Simulation summary

1. H1 La1 S1 (P-6m2): WC formation enthalpy -1.6 eV per atom
2. Ta1 W5 Zr4 (P4/mmm): HSE06 (remark: without LO-TO splitting) top zone-centre optical mode 202 cm-1
3. Co1 Cr1 La2 O6 (R-3): HSE06 formation enthalpy -2.8 eV per atom
4. Ge1 Hf1 Ta1 (P4/nmm), at p = 7.5 GPa: PBEsol computed band gap Eg 0.0 eV
5. TaNb2Mo2W6 (Cm), -1% biaxial strain in the (100) plane: r2SCAN average volume per atom 16 Å^3/atom
6. HfPtGe (Pnma), on the lattice of WPtGe: r2SCAN+SOC density of states within about 0.4 eV of the Fermi energy 0.285 states/eV per atom
7. Cs1 I2 O6 Rb1 (Pm), lattice parameters set to CsKI2O6 values: DD-RSH-CAM optical absorption threshold at 10 per micron 6.210 eV, reflectivity R(λ = 589 nm) 7.899 %, n at 589 nm 1.782, extinction coefficient k at 589 nm 0.000, n at 193 nm 2.337, extinction coefficient k at 193 nm 0.245
8. Ba3 S1 Se2 (Immm), [001], [100] shear strain component = +1.5%: PBEsol (remark: doubtful) average electron effective mass 0.41 m_0
9. In3BiTe4 (I4/mmm): PET-MAD-S 1.6 (machine-learned potential) min. optical phonon freq. at Γ (imag. as negative) 32.84 cm-1
10. C10H12O8 (P-1): PET-OMat-S+D3(BJ) (machine-learned potential) (remark: without LO-TO splitting) top zone-centre optical mode 3132 cm-1
11. As1 Ca1 O6 Sb1 (P312): HSE06 average volume per atom 13 Å^3/atom
12. Cu6 Ni1 (C2/m): HSE06 density of states within about 0.2 eV of the Fermi energy 0.275 states/eV per atom